When Cl on O's site next to interstitial O in monoclinic ZrO2 (P21/c) (charge -2, spin 1/2, on the O site with 3 Zr at a mean 2.09 Å, about C1 symmetry, nucleus: Cl with 4 Zr at 2.46 to 2.79 Å and 6 O at 2.52 to 2.81 Å, part of the defect, 2.48 Å from the atom with the most spin) is calculated with r2SCAN on HSE06 geometries, the ³⁵Cl quadrupole coupling constant is 11.0 MHz and the integrated spin magnetization in the atom's Voronoi volume is 0.015 electrons.